Computed values

## epsilon-FeSi-type NiSi, neutral Ni monovacancy, 32-atom host supercell, Ni-rich regime
PET-OMat-S (machine-learned potential) results
defect formation energy: 1.1 eV

## CoAuSe4 (space group P21/c)
r2SCAN results
mean density of states in a window of roughly ±0.4 eV centred on EF: 0.484 states/eV per atom

## AgSbSeTe (space group P3m1), (11-20) surface, 6.4 Å film
HSE06@PBE results
ionization potential: 5.1 eV

## Nb4SiCN2 (space group I4/mmm, No. 139)
r2SCAN results
volumetric mass density: 7.360 g/cm3
avg. NN distance rNN: 2.261 Å
lattice parameter along the a axis: 4.629 Å
c lattice constant: 9.260 Å
mean interatomic distance between carbon and its 6 nearest neighbouring atoms: 2.267 Å
mean interatomic distance between silicon and its 6 nearest neighbouring atoms: 2.363 Å

## MoSTe (space group R3m), sheet, 1 layer
RPBE results
remark: doubtful
ionization potential: 4.3 eV

## ordered Zr0.5Ti0.5O2 (space group Pmn2_1, No. 31)
PW91 results
remark: doubtful: it includes the strain energy of another functional's geometry
heat of formation: -3.2 eV/atom
measured: Zr0.5Ti0.5O2 (Pbcn): formation enthalpy -3.4964 eV/atom (298 K)

## black As
LDA (VWN) results
mean density of states in a window of roughly ±0.2 eV centred on EF: 0.086 states/eV per atom

## InAlAsSb (space group P3m1, No. 156), neutral In monovacancy (next to 4 As), 36-atom supercell
HSEsol results
calculated occupied-unoccupied gap: 0.000 eV
maximum local spin moment: 0.339 Bohr magnetons